crystal & symmetry & case & method & remark & result \\
\hline
(11$\bar{2}$0)-oriented Ta$_{2}$CuGa$_{3}$ surface & P6$_{3}$/mmc, hexagonal & - & r²SCAN & - & E$_{surf}$ 1.72 J m⁻² \\
MgHg$_{2}$Se$_{3}$ & Imm2, orthorhombic & temperature: 900, bands: hse06, carriers: electrons, doping: 19 & phonons at Γ and the response to a field (r2SCAN) & - & static relative permittivity supplied to AMSET 16.4; effective polar optical phonon energy 16 meV \\
BaCaGa$_{4}$O$_{8}$ & P$\bar{3}$1m, trigonal & - & HSE06, on the structure from r2SCAN & - & optical dielectric constant ε$_{∞}$ calculated with HSE06 3.21 \\
Ca$_{3}$Mo$_{2}$O$_{7}$ & Cc, monoclinic & temperature: 300, mass of: Ca, mass: 87.6 & Boltzmann equation in r2SCAN+U, with Ca's mass set to 87.6 & without scattering by spins & lattice thermal conductivity along the b axis at 300 K (BTE, r2SCAN+U) with the atomic mass of one element modified 4.26 W/m·K; κ$_{ph}$ ∥ c (300 K, phonon BTE, r2SCAN+U, mass of one atomic species changed) 4.73 W/m·K \\
CaPtTeO6 & P312 & temperature: 300 & HSE & - & lattice thermal conductivity along the most conductive direction at 300 K from the Boltzmann transport equation with HSE06 21.19 W/m·K; isotopically pure mean κ$_{L}$ at 300 K (HSE06, BTE) 16.12 W/m·K; τ$_{4ph}$⁻¹/τ$_{tot}$⁻¹ for heat-carrying phonons at T = 300 K (HSE06, Boltzmann equation) 4.3 %; cutoff MFP giving half of the total lattice thermal conductivity at 300 K by the BTE with the HSE06 hybrid functional 52.9 nm; a-axis lattice thermal conductivity at 300 K (BTE, HSE06) 21.19 W/m·K; lattice contribution to the thermal conductivity along b at 300 K (Boltzmann transport, HSE06 hybrid functional) 21.19 W/m·K \\
Na$_{2}$UTeO$_{7}$ & Ama2, orthorhombic & - & r²SCAN & - & shear modulus 49 GPa; E 123 GPa \\
Zn2Si2AsP3 & C2 & - & r2SCAN+rVV10 & - & highest AO figure of merit for longitudinal acoustic waves 14.08 10⁻¹⁵ s³/kg; maximum Brillouin figure of merit n⁷p²/(ρv) 113 10⁻⁹ m² s/kg; mean refractive index change per unit pressure -3.06 10⁻³ per GPa; maximum stress-optic coefficient 25.85 per TPa \\
In$_{3}$VO$_{6}$ & R$\bar{3}$, rhombohedral & - & HSE & - & theoretical lowest direct bandgap 1.74 eV; theoretical band gap with SOC 1.73 eV \\
Mg$_{2}$MnGa$_{3}$ & R$\bar{3}$m, rhombohedral & - & r²SCAN & - & magnetization M 0.00 Bohr magnetons per atom \\
ZrW7 & P4/mmm & (113) surface & r²SCAN & - & work function φ 4.31 eV \\
MgGa2GeN4 & I-42m & (103) surface & r²SCAN & - & E$_{surf}$ 2.34 J m⁻² \\
gamma-Sn$_{3}$N$_{4}$ & - & - & DD-r2SCANH with spin-orbit coupling & - & energy by which the lowest direct gap exceeds the band gap with the DD-r2SCANH functional 0.00 eV \\